compound; symmetry; functional; volume [Å³ per atom]
calcium polonide; F4̄3m; r²SCAN; 47.6